Within DFT-r2SCAN, an O atom (bonded to 3 In; 3.61 Å from the defect) at an O vacancy (charge +2; the missing O was bonded to 2 In and 1 Ga; nearest metals Ga at 2.4 Å, In at 2.5 Å, In at 2.5 Å, Ga at 3.0 Å and Zn at 3.1 Å) in amorphous InGaZnO4 (remark: such values missed their lab check; a learned potential made the glass) is found to have a ¹⁷O QCC (C_Q) of 5.16 MHz and a η (EFG) of 0.34.